Computed values

With r²SCAN, we obtain for the (100) surface of ScFeGa5 (space group P4/mmm) a surface energy σ of 1.27 J m-2.